First-principles data

Task: estimate the HSE result for rhombohedral PdAg2Zn2 (#166).
Answer: N(E) within ~0.2 eV of EF 0.180 states/eV per atom

Task: estimate the vdW-DF2 result for rhombohedral RhCu3Al3 (#160).
Answer: average volume per atom 15 A^3/atom

Q: What does rVV10 give for trigonal MoWZr2S8 (#156)?
A: The ΔHf is -1.1 eV per atom.

Task: estimate the SevenNet-0 (machine-learned potential) result for cubic FeIrPdGa (#216) (remark: without LO-TO splitting).
Answer: maximum zone-center phonon frequency (no LO-TO splitting) 191 cm^-1

Q: What does r²SCAN give for cubic ZrPdCuIn (#216)?
A: The crystallographic density Dx is 9.107 g/cm^3, the mean nearest-neighbor separation is 2.813 Å, the a is 6.497 Å and the ⟨dNN⟩ (Pd site, 8-fold coordination) is 2.813 Å.

Q: What does GGA-PBEsol give for Ru4AgPt3Al8 (I4/mmm)?
A: The ΔHf is -0.8 eV per atom.

Task: estimate the optB88-vdW result for trigonal TaMoSi3C5 (#156).
Answer: N(E) within ~0.2 eV of EF 0.319 states/eV per atom

Q: What does MACE-MPA-0 (machine-learned potential) give for CdHfO3 (R-3)?
A: The arithmetic mean of the Voigt and Reuss shear moduli is 41.14 GPa, the E_VRH is 112.0 GPa, the elastic stiffness constant C11 is 242.9 GPa, the elastic stiffness constant C12 is 128.0 GPa, the elastic stiffness constant C13 is 81.56 GPa and the elastic stiffness constant C33 is 175.4 GPa.

Q: What does HSE give for tetragonal Pb2GeO4 (#139) (under 16 GPa)?
A: The CBM effective mass is 0.26 mₑ.

Task: estimate the r²SCAN+rVV10 result for trigonal ordered WSe1.6Te0.4 (#156).
Answer: ΔHf -0.2 eV per atom

Task: estimate the HSE06+D3(BJ) result for C8H6N2O2Se4 (P-1) (+1.6% biaxial strain in the (100) plane, other dimensions held).
Answer: calculated Eg (direct) 1.424 eV and hole conductivity effective mass (directional harmonic mean) 0.574 mₑ

Q: What does PET-MAD-S 1.6 (machine-learned potential) give for cubic YScZnIn (#215)?
A: The average volume per atom is 23 A^3/atom.

Q: What does r²SCAN give for rhombohedral Sc2V3Rh (#166)?
A: The B0 is 141 GPa.

Q: What does r²SCAN give for an ultrathin sheet of GeSeTe (under an in-plane biaxial strain of -1%) (remark: doubtful)?
A: The electron work function is 5.3 eV.

Q: What does r²SCAN give for tetragonal RuRh2In3 (#123)?
A: The crystallographic density Dx is 10.93 g/cm^3, the mean nearest-neighbor separation is 2.766 Å, the a is 3.214 Å, the lattice constant c is 9.577 Å and the mean first-shell distance at the In site is 2.919 Å.

Q: What does rev-vdW-DF2 give for an ultrathin sheet of As2Se3?
A: The calculated Eg is 0.6 eV.

Q: What does PET-OMat-S (machine-learned potential) give for YHf4Co5 (P4/mmm)?
A: The lowest ω_opt(Γ) (< 0 if imaginary) is 37.36 cm^-1.

Q: What does PET-OMat-S (machine-learned potential) give for monoclinic TaZrCoSi2 (#12)?
A: The lowest ω_opt(Γ) (< 0 if imaginary) is 103.8 cm^-1.

Task: estimate the HSE result for orthorhombic CsGdCdSe3 (#63).
Answer: net magnetization 1.2 μB/atom

Task: estimate the r²SCAN result for trigonal GaAl2As3 (#156).
Answer: calculated Eg 1.6 eV

Task: estimate the HSE result for AgGaSe2 (Ama2) (remark: doubtful: it includes the strain energy of another functional's geometry).
Answer: ΔHf -0.5 eV per atom
In the lab, AgGaSe2 (I-42d) shows a formation enthalpy of -239.4 kJ/mol, or -0.6203 eV/atom (298 K, EMF).

Task: estimate the MS1 result for orthorhombic Ta2Ir5Fe (#38).
Answer: net magnetization 0.1 μB/atom

Task: estimate the SevenNet-0 (machine-learned potential) result for tetragonal MgHfO3 (#99) (remark: without LO-TO splitting).
Answer: maximum zone-center phonon frequency (no LO-TO splitting) 629 cm^-1

Task: estimate the r²SCAN result for monoclinic Ge4Sn4S2Te5Se (#10).
Answer: shortest S nearest-neighbour distance 2.784 Å and longest S–X distance (X = first-shell neighbor) 2.820 Å